| crystal | space group | system | functional | remark | density of states N(E) averaged over approximately E$_{F}$ ± 0.4 eV [states/eV per atom] |
|---|---|---|---|---|---|
| TaMoS$_{4}$ | Pmmn | As-for-S substitution (next to 1 Mo and 2 Ta), 1 of 16 replaced | r2SCAN+D3(BJ) | - | 0.443 |
| Si$_{3}$C | P-4m2 | Al-for-Si substitution (next to 4 Si), x_Al = 16.7% | r2SCAN | - | 0.236 |
| Ca$_{2}$Pb$_{3}$Sn$_{3}$ | P-4m2 | Y-for-Ca substitution (next to 4 Pb and 8 Sn), x_Y = 25% | PBE | doubtful | 0.458 |
| 1T-TiSe$_{2}$ | - | neutral interstitial Li, 27 atoms per supercell | vdW-DF | - | 0.336 |
| rutile RuO$_{2}$ | - | - | LAK | - | 0.559 |
| AgCuNiSn | Pmm2 | In-for-Sn substitution (site 2 of 2), x_In = 25% | LDA | - | 0.440 |
| NbSiC$_{2}$ | P6$_{3}$mc | neutral C on the Si site, 32 atoms per supercell | LDA | - | 0.345 |
| NbSeTe | Cm | - | PBE | - | 0.418 |